DFT results

| Crystal | Symmetry | System | expt. | Functional | Computed band gap [eV] |
|---|---|---|---|---|---|
| calcite CaCO3 | R-3c | +1.6% biaxial strain in the (0001) plane | - | r2SCAN | 5.72 |
| T2-MgAl2C2 | - | - | - | mBJ | 2.44 |
| InGaAlN3 | P3m1 | biaxially strained by -2.4% in the (0001) plane, cell otherwise fixed | - | HSE06@PBE | 2.01 |
| MgCdS2 | P-4m2 | - | - | PBEsol | 2.03 |
| CdHgSeTe | P3m1 | - | - | AM05 | 0.00 |
| AgMo | Cmme | - | - | TPSS | 0.00 |
| K3NaCl4 | Pm-3m | - | - | PBEsol | 4.81 |
| BN | Fmm2 | +0.5% equibiaxial strain in (010) | unstrained BN (hexagonal, P63/mmc): band gap = 6.4 eV (approximate) | GW (G0W0 from PBEsol) | 4.98 |